Computed values

## InGaZnO4 in a low-density amorphous state at 4.75 g/cm³, Zn atom (bonded to 3 O; to 4 O without the defect; 3.00 Å from the defect) at an O vacancy (charge +2; the missing O was bonded to 2 Ga and 1 Zn; nearest metals Ga at 2.5 Å, Ga at 2.9 Å, Zn at 3.0 Å, Ga at 3.6 Å and In at 3.8 Å)
DFT (r2SCAN) results
remark: not checked against measurements; a learned potential made the glass; without the cell's charged background, about 0.2 eV higher per unit of positive charge; with the core hole its sign may differ
Zn 1s XPS binding energy shift (initial-state approximation) referenced to the mean of all Zn sites in the defect-free film: 0.20 eV
initial-state contribution to the Zn 1s binding energy shift, referenced to the same atom with no defect present: 0.93 eV